Simulation summary

Formula  Space group  System  Functional  Result
PbCdSSe  P3m1, trigonal  -  PBEsol  hole mass (harmonic mean over directions) 0.658 m_e
Ag₆InSn  P4/mmm, tetragonal  (001) biaxial strain, ε = +1%  PBE  density of states within about 0.2 eV of the Fermi level 0.295 states/eV per atom
Rb₄CdAsP  R3m, rhombohedral  -  PBEsol  lowest optical phonon at the zone centre (negative if imaginary) 34.56 cm⁻¹
VWC₂  Pmm2, orthorhombic  (001) biaxial strain, ε = -3%  MACE-MPA-0 (machine-learned potential)  energy relative to the unstrained cell 43.95 meV/atom; mean in-plane stress, positive in tension -24.76 GPa